Simulation summary

Zn2GeSiN4 (I-4), (110) surface, ending in N over ZnGe and, on the other side, ending in N over ZnSi | r²SCAN | mean specific surface energy 2.12 J m⁻² | occupied surface-state level above the bulk VBM 0.47 eV | empty surface state depth below EC 0.29 eV | mean surface stress (fxx + fyy)/2 (tension positive) -0.2 N/m
tetragonal MgAl2Te4 (I-4), (001) facet, terminated by a half-occupied layer of Al, with 2 Te beneath | r2SCAN+rVV10 | work function 5.17 eV